DFT results

## MoIr3 (P63/mmc), Rh substituting for Mo, 1 in 6
r2SCAN meta-GGA results
substitution energy: 1.72 eV

## intermetallic LaYAg<sub>2</sub> (Fm-3m, #225)
PET-MAD-S 1.6 (machine-learned potential) results
enthalpy of formation: -0.29 eV per atom

## Ga2Al3N5 (C2/m), (001) surface, 9.2 Å film
HSEsol results
remark: doubtful: it includes the strain energy of another functional's geometry
γ<sub>surf</sub>: 2.27 J/m²

## titanium aluminide (TiAl) (P3m1, #156), Hf<sub>Ti</sub> center (site 1 of 5), 1 in 20
SevenNet-0 (machine-learned potential) results
substitution energy: 0.27 eV

## Mn3B4 (Immm), (100) surface, 7.3 Å film
HSE06 hybrid DFT results
average DOS within approximately ±0.2 eV of the Fermi level: 0.216 states/eV per atom
spin polarization near the Fermi level: -23.22 %
maximum atom-resolved spin moment: 3.690 Bohr magnetons

## Sn<sub>3</sub>Ge<sub>3</sub>S<sub>4</sub>Se<sub>8</sub>, 2D sheet
HSE06 hybrid DFT results
ionisation energy: 6.32 eV

## nickel indium antimonide (Ni<sub>6</sub>InSb) (P-6m2, #187), In<sub>Ni</sub> (q = 0) center (site 1 of 2), 24-atom cell
rMS-RPBEl results
average DOS within approximately ±0.4 eV of the Fermi level: 0.725 states/eV per atom

## intermetallic Sr<sub>3</sub>Pt<sub>4</sub>Ga<sub>7</sub> (P-1, #2), Zn<sub>Pt</sub> center (5-fold site), 1 in 8
DFT (PBEsol) results
a: 4.371 Å
cell parameter along the b axis: 8.258 Å
c lattice constant: 8.541 Å
average distance from the dopant site to its 5 nearest neighbors: 2.652 Å
volume change per atom: 0.344 %

## intermetallic Ag<sub>2</sub>Zn<sub>3</sub>Ga<sub>2</sub> (C2/m, #12), (100) slab, 13.0 Å film
HSE06 hybrid DFT results
work function φ: 4.23 eV

## intermetallic Mn<sub>2</sub>Fe<sub>2</sub>Co<sub>3</sub>Ni<sub>9</sub> (Pmm2, #25)
r2SCAN meta-GGA results
a: 3.519 Å
cell parameter along the b axis: 3.552 Å
c lattice constant: 14.17 Å

## Sr3V2AsO7 (Cm), close pair
r2SCAN+D3(BJ)-ATM results
remark: doubtful: the reference from which the result counts may be unsound
pair binding energy (negative = bound): -2.451 eV

## stannite Cu2HgGeS4 (I-42m), Ca substituting for Hg, 1 in 4
HSE06 hybrid DFT results
calculated largest spacing between adjacent energy levels near the Fermi level: 1.196 eV
calculated gap between the highest occupied and lowest unoccupied levels: 1.196 eV
observed: undoped Cu2HgGeS4 (high-temperature orthorhombic, Pmn21): band gap = 1.6 eV